Computed values

rhombohedral CrFe₃O₆ (R3̄, No. 148) was studied in r2SCAN, where its density equals 5.29 g/cc, its energy relative to the most stable decomposition products equals 5 meV/atom and its cohesive energy per atom equals 5.32 eV atom⁻¹.
Within r²SCAN+rVV10, hexagonal BiNa₃ (P6₃/mmc, No. 194) (metal: Na) is found to have a reduction limit V_red (vs. Na) of 0.00 V, a Na capacity of the first reduction step of 0 mAh/g, an oxidation potential vs. Na metal of 0.60 V and a specific capacity for sodium removal in the first oxidation step of 193 mAh/g.
Within r2SCAN, Mn4Co8Sb3As (Pm-3m) is found to have a ΔH_f of -0.16 eV atom⁻¹.
Within r²SCAN+rVV10, triclinic MoWOBr₃Cl₄ (P1, No. 1) is found to have a ΔH_f of -1.12 eV atom⁻¹.